- hexagonal Mg-Ru-Ga compound Mg₆RuGa₂ in P6̄2m: r2SCAN meta-GGA atomic volume 18.6 A^3/atom
- monoclinic Ni-Pt-Zn compound Ni₂Pt₂Zn₃ in C2/m: r2SCAN meta-GGA spectral width of the hyperbolic regime 0.00 eV, mean ε2 over 800–2500 nm (interband only, no Drude term) 38